DFT results

- Mg2Pd4Cu3 (space group No. 12): DFT-r2SCAN g(E_F) 0.28 per eV per atom
- Sr2Ir3PdGe4 (space group No. 115): DFT-r2SCAN average net Bader charge per Sr atom 1.41 e, average net Bader charge per Ir atom -1.12 e, average net Bader charge per Pd atom -0.46 e, average net Bader charge per Ge atom 0.25 e